formula	symmetry	case	method	result
MgZnHgO3	P2/m	+2% uniaxial strain along [001]	WC	E_strain 1.326 meV atom⁻¹; uniaxial stress σ (positive in tension) 2.180 GPa
Mg2Pb3S3Se2	R-3m	ε_biax = +2% in the (10-10) plane	LDA	E_strain 6.058 meV atom⁻¹; average in-plane stress (tensile positive) 2.139 GPa
stannite-type Cu2ZnSiTe4	-	uniaxial strain ∥ [110]: +1.5%, transverse dimensions constant	PET-OMAD-S (machine-learned potential)	E_strain 1.688 meV atom⁻¹; uniaxial stress σ (positive in tension) 1.366 GPa
CdHgSTe	Pmm2	ε_biax = -0.8% in the (001) plane	r2SCAN+rVV10	E_strain 0.459 meV atom⁻¹; average in-plane stress (tensile positive) -0.312 GPa